Computed values

I4_1/amd Sn (100)/I4/mcm Ni2B (101), lattice match 2
functional: r2SCAN+rVV10
work per unit area to separate the interface into two free surfaces: 2.63 J m⁻²
shortest interatomic distance across the interface: 2.40 Å
work function of the film minus that of the substrate: -0.824 eV

Fm-3m Ir(110) on Ia-3 La2O3(110)
functional: r2SCAN+rVV10
remark: this method failed a lab check: work of separation
work per unit area to separate the interface into two free surfaces: 2.24 J m⁻²

Zn4Se3S (space group P-43m), (331) surface
functional: r2SCAN
E_surf: 0.60 J m⁻²

Fd-3m LaMg2(100) on Pnma PdSi(101)
functional: r2SCAN+rVV10
work per unit area to separate the interface into two free surfaces: 2.63 J m⁻²
shortest interatomic distance across the interface: 2.59 Å
work function of the film minus that of the substrate: -2.03 eV

Pm-3m ScAl3 (111) contact to P6_3mc ZnO (11-20)
functional: r2SCAN+rVV10 with HSE06 band edges
remark: this method failed a lab check: a barrier's change between two metals on one substrate
n-type Schottky barrier height: -0.0888 eV
p-type Schottky barrier height: 2.61 eV

Fm-3m Pt (100)/P4_132 Nb3Al2C (100)
functional: r2SCAN+rVV10
work per unit area to separate the interface into two free surfaces: 5.45 J m⁻²
shortest interatomic distance across the interface: 1.99 Å
work function of the film minus that of the substrate: 1.81 eV

I41/amd Sn(100) on R-3m TlSbTe2(01-12)
functional: r2SCAN+rVV10
remark: this method failed a lab check: work of separation
work per unit area to separate the interface into two free surfaces: 0.491 J m⁻²

Pm-3m ScAl3 (100)/Fm-3m Rb2O (111), lattice match 2
functional: r2SCAN+rVV10
shortest interatomic distance across the interface: 3.63 Å
interface dipole Δ: 2.74 eV

Cr4Al (space group I4/m)
functional: r2SCAN
net spin moment: 0.00 μB per atom

P6_3/mmc CuS (0001)/P6_3/mmc Ru (0001)
functional: r2SCAN+rVV10
work per unit area to separate the interface into two free surfaces: 2.64 J m⁻²
shortest interatomic distance across the interface: 2.33 Å
work function of the film minus that of the substrate: 0.402 eV

Pnma Ni2Si (101)/I-42d CuInSe2 (110)
functional: r2SCAN+rVV10
shortest interatomic distance across the interface: 2.37 Å
interface dipole Δ: 0.468 eV

Fm-3m Ba2MgWO6 (100) on a Pm-3m BaSnO3 (100) substrate
functional: r2SCAN+rVV10 with HSE06 band edges
valence band offset of the film with respect to the substrate: -0.201 eV
conduction band offset of the film with respect to the substrate: 1.50 eV